r2SCAN gives CsRbZnSn (P2₁/m) an average electron effective mass of 0.99 mₑ.

r2SCAN predicts that Fe₂CoPtN (P4/mmm) has an optical reflectivity R at 450 nm of 51 %, an optical reflectivity R at 550 nm of 49 %, an optical reflectivity R at 633 nm of 55 % and an optical reflectivity R at 650 nm of 55 %.

r2SCAN predicts that Ta4CoZn (P4/mcc) has an optical dielectric constant (real part, 633 nm) of 0.25 and an ε_2 at 633 nm of 27.

r2SCAN gives Ba₆Sr₂Pd (Fm3̄m) a V/N of 58.8 Å³/atom.

r2SCAN predicts that MgRh₆Ge₃P (P6̄m2) has a magnitude of C_Q(Ge) of 44.1 MHz, a Ge NQR frequency ν_NQR (highest line) of 7.02 MHz, a V_zz at the P nucleus of 0.85 ×10²¹ V/m² and a P-site field-gradient asymmetry parameter of 0.00.

r2SCAN gives Rb₄KPd₃F₁₂ (Im3̄m) a F 2p orbital occupancy per atom of 5.7 and a DOS-weighted average of E − E_F over occupied F 2p states of -4.35 eV.

r2SCAN predicts that Li₄Sc₃PuSe₈ (R3̄m) has a V_zz at the Sc nucleus of -0.49 ×10²¹ V/m², a Sc-site field-gradient asymmetry parameter of 0.89, a magnitude of C_Q(Sc) of 2.60 MHz and a Sc NQR frequency ν_NQR (highest line) of 0.511 MHz.

r2SCAN+U predicts that LiUO₃ (R3c) has an electron mass m* in the basal (ab) plane of 4.3 mₑ and an electron effective mass along [001] of 2.5 mₑ.

r2SCAN gives Hf₂ZnGe (P2₁/m) a Ge 4p orbital occupancy per atom of 3.4 and a DOS-weighted average of E − E_F over occupied Ge 4p states of -3.28 eV.

r2SCAN gives La3Sc5 (Cmmm) a shear modulus of 22.6 GPa, a modulus of elasticity of 56.8 GPa, a Poisson ratio of 0.26, a crystal density of 4.60 g/cm^3, a bulk modulus of 39.1 GPa and an A^U of 4.8.

r2SCAN gives CoRu₃ (Pmmn) an electronic density of states at the Fermi level N(E_F) of 0.91 per eV per atom.

r2SCAN gives K₂SrPa₂O₇ (I4/mmm) a V/N of 17.8 Å³/atom.